DFT results

formula; system; theory; remark; calculated band gap change due to dopant-induced lattice strain alone [eV]
GaSb (F-43m) with Hg on 3.12% of the Ga sites (5.5×10²⁰ cm⁻³); periodic array of neutral dopants, at the undoped r2SCAN+rVV10 lattice; r²SCAN; not checked against measurements; -0.035
Ga-site-doped GaAs (F-43m) with 6.9×10²⁰ Y atoms per cm³ (3.12% of that sublattice); neutral dopants in a periodic supercell, undoped r2SCAN lattice parameters; r²SCAN; not checked against measurements; -0.120